First-principles data

ωB97M-V//ωB97X-D3(BJ) predicts that gaseous MoH2Cl2⁻ (anion of: dichlorodihydridomolybdenum) has a GS spin multiplicity of 4.
r2SCAN-D4//ωB97X-D3(BJ) gives gaseous RhF2 (name: rhodium difluoride) (remark: the doublet is spin-contaminated, so the true gap may differ much) an electronic energy of the doublet relative to the quartet of 0.23 eV.
DFT (r2SCAN) predicts that Sr on Al's site in wurtzite AlN (P63mc) (in its lowest form at each charge) (remark: not checked against measurements) has an acceptor ionization energy (0/−1) of 0.87 eV, a pressure coefficient of ε(0/-1) − EV of 4 meV/GPa and a pressure derivative of the (0/-1) level depth below the conduction-band minimum of 38 meV/GPa.
PBE0-D3(BJ)//ωB97X-D3(BJ) predicts that gaseous CrOBr2 (name: dibromooxochromium) (remark: not checked against measurements) has an IP_vert of 10.13 eV, an IP_ad of 10.13 eV, a vertical EA of 2.59 eV, an adiabatic electron affinity (AEA) of 3.01 eV and a first VDE of the corresponding monoanion of 3.36 eV.
DFT-LDA gives w-AlN:Sc with Sc at 25% of cation sites, filling adjacent (0001) cation layers successively (Al36Sc12N48 periodic cell, no epitaxial constraint, relaxed lattice) a unit-cell parameter a of 3.173 Å and a c lattice parameter of 5.078 Å.
DFT (PBEsol) predicts that Zn-Zr co-doped wurtzite GaN with 8.33% Zn and 8.33% Zr on the cation sites (zero stress, single Ga40Zn4Zr4N48 SQS, lowest-energy unconstrained switching path found, 48 f.u. reversed) (remark: not checked against measurements) has a polarisation switching barrier of 100.6 meV per formula unit.
rev-vdW-DF2 gives the surface reaction CH3C(C)CH_ads → CH3CC_ads + CH_ads on Mo3Si(110), Si termination (remark: not checked against measurements) a ΔEr (each adsorbed species calculated separately) of 1.04 eV.
DD-PBE0 on HSE06 geometries gives the O_i–O_i complex in α-aluminum(III) oxide (R-3c) (q = -1, S = 1/2, approximately C1 symmetry) (remark: this charge is never the stable one) a net spin magnetization summed over all Al sites of -0.02 electrons and a net spin magnetization summed over all O sites of 1.02 electrons.
PBEsol + dilute-defect thermodynamics predicts that La vacancy in LaSi2 (I41/amd) (remark: not checked against measurements) has an effective defect formation energy in the stoichiometric compound at low temperature of 1.02 eV.
DFT (r2SCAN) predicts that an O atom (bonded to 2 Ga and 1 Zn at 1.82 to 1.96 Å) in amorphous Ga-Zn oxide (Ga:Zn = 1:1) (defect-free, quenched sample 1) (remark: such values missed their lab check; a learned potential made the glass) has a C_Q (e²qQ/h) of ¹⁷O of 5.59 MHz and an asymmetry parameter of the nuclear quadrupole interaction of 0.42.
HSE06 on r2SCAN geometries gives slip by 1/3[1-100] on (0001) in gallium mononitride (P63mc) (glide set, 3% compressive strain normal to the slip plane, including the work done against the constant normal stress) (remark: not checked against measurements) a γus (normal relaxation only) of 2184 mJ/m² and a γ-surface energy at the full slip vector, atoms relaxed only perpendicular to the slip plane of 91.6 mJ/m².
RPBE//rev-vdW-DF2 predicts that AlCl2_ads → AlCl_ads + Cl_ads on aluminum-terminated theta-phase CuAl2(001) (remark: this method puts whole depositions too far uphill) has a ΔEr (each adsorbed species calculated separately) of 0.28 eV.
PBEsol ΔSCF on r2SCAN+rVV10 geometries predicts that an F atom (bonded to Si of the surface) of reacted NF3 (split into N2 (with N from the slab, with no bond to the surface), 2 × F (on Si) and HF (with H from the slab, with no bond to the surface)) on non-crystalline Si3N4 functionalized with NH2 at 4.3 groups/nm² and NH at 4.3 groups/nm² (at a coverage of 0.86/nm²) (remark: its lab check passed, but had no case like this; one small patch, and a learned potential made the glass; the surface is metastable, as it has a lower form; other products may be lower) has a F 1s core-level binding energy (CLBE, from the surface's pre-adsorption vacuum level, aligned to one measured peak) of 689.95 eV.
transition-state theory on r2SCAN+rVV10 gives butylphosphonic acid adsorbed on O-covered TiN(111) (1 ML O in the sites the next N layer would occupy), 1/3 of the O carrying H (0.93 nm² supercell, gas pressure 10 Pa) (remark: not checked against measurements) a log10 of the fractional coverage of physisorbed or chemisorbed intact molecules in equilibrium with the gas at 250 °C, not counting reactions of -0.3.
optB88-vdW//rev-vdW-DF2 gives the reaction SiCl2CH3* → CH3* + SiCl2* on Si-terminated TaSi2(10-12) (remark: not checked against measurements) a ΔEr (each adsorbed species calculated separately) of 0.15 eV.
PBEsol on rescaled r2SCAN geometries gives a free-standing 0.85 nm thick (001) film of TiSi2 (Fddd) (with a the shortest axis and c the longest, 4 atomic layers, 300 K, current along [1-10]) (remark: not checked against measurements) a ballistic-limit G/W of 6.62 G₀/nm, a ballistic conductance per unit cross-sectional area of 0.605 ×10¹⁵ S/m², a ratio of ballistic conductance per cross-sectional area to that of the bulk of 0.968 and a conductivity normalised by its bulk value at the same constant τ of 0.573.
transition-state theory on r2SCAN+rVV10 with PBEsol's prefactor gives a single Ru adatom at an A step (with a square microfacet), with Zn in every third site of its edge, of Ru(0001) (remark: this method missed its lab check on barriers; the adatom is metastable, as it's lower once it enters or rearranges the surface; the slab's magnetism may be an artefact; the added element's arrangement is assumed) a ledge-diffusion hop rate per path along the step bottom at 25 °C of 6.6e-11 s⁻¹, a ledge-diffusion hop rate per path along the step bottom at 100 °C of 3e-06 s⁻¹, a ledge-diffusion hop rate per path along the step bottom at 250 °C of 0.60 s⁻¹ and a ledge-diffusion hop rate per path along the step bottom at 400 °C of 530 s⁻¹.
ωB97M-V//ωB97X-D3(BJ) gives gaseous WOF4(NHMe2) (name: (dimethylamine)tetrafluorooxotungsten) (remark: not checked against measurements) an IP_vert of 11.12 eV, an adiabatic ionization potential (cation consists of loosely bound fragments) of 9.11 eV, a vertical EA of 1.28 eV, an adiabatic electron affinity (AEA) of 1.88 eV and a first VDE of the corresponding monoanion of 2.54 eV.
r2SCAN+rVV10//rev-vdW-DF2 gives the reaction Mo(N(CH3)2)4* → Mo(CH3NCH2)(N(CH3)2)3* + H* on Mo(110) (remark: this method puts whole depositions too far uphill) a ΔEr (each adsorbed species calculated separately) of -1.30 eV.
ωB97M(2)//PBE0-D3(BJ) predicts that the gas-phase reaction RuF6 + NH3 → RuF5(NH2) + HF (remark: not checked against measurements; the functionals disagree widely; the reactants first form a complex; the barrier from the reactants' complex may be much higher) has a Δ‡H (one step, 298 K, from separated reactants) of 8.5 kJ mol⁻¹.
hybrid DFT (HSE06) predicts that tetragonal Nb5Ge3 (r2SCAN-relaxed structure) has an average Fermi velocity of 3.97 ×10⁵ m/s.
harmonic transition-state theory on rev-vdW-DF2 gives the reaction CHCCH* → CHC* + CH* on Rh(211) (remark: this method missed its lab check on barriers; DFT didn't follow the whole path) a log10(k1/s⁻¹), forward step, T = 200 °C of 6.5, a log10(k1/s⁻¹), forward step, T = 300 °C of 7.7, a log10(k1/s⁻¹), forward step, T = 400 °C of 8.5 and a log10 of the reverse rate constant in s⁻¹ at 300 °C, per site at unit coverages of 1.2.
ωB97M-V/SMD//B3LYP-D4 with 12 explicit outer waters gives the complexation of aqueous RuO(HO2)(O2)(OH)(H2O)2 by H2O2 to form RuO(HO2)2(O2)(H2O) plus 2 H2O (ligand, in any protonation state: peroxide) (remark: not checked against measurements, and ωB97M-V/SMD's mean absolute error on binding constants is 1.8 log units; a ligand is largely a radical, so the oxidation state is only formal; a structure keeps a stray imaginary mode) a logarithm of the equilibrium constant (log_10 K) at 25 °C of 2.1 and a standard Gibbs free energy change for the reaction at 25 °C of -11.7 kJ mol⁻¹.
ωB97M-V//ωB97X-D3(BJ) gives the gas-phase dissociation SnF3⁺ → SnF2 + F⁺ (remark: not checked against measurements) a dissociation energy at 0 K of 9.85 eV.